- rhombohedral CuNiF₆ (R3̄): r²SCAN+U maximum local moment m_max 2.17 μ_B, μ_0M_s 0.13 T
- tetragonal CoBe₃ (I4/mmm): DFT (r2SCAN) maximum local moment m_max 0.90 μ_B, μ_0M_s 0.00 T, abs((N_↑ − N_↓)/(N_↑ + N_↓)) at EF 0.0 %, energy by which FM order is favored over the best competing order -29 meV per magnetic atom